Calculated properties

Ta5Ge (Cmmm) by r²SCAN → E_f -0.11 eV/atom
Hf-Pt-Cu compound HfPt₆Cu (P4/mmm, tetragonal) by r²SCAN → density of electronic states g(E) within roughly 0.4 eV on either side of the Fermi level 0.749 states/eV per atom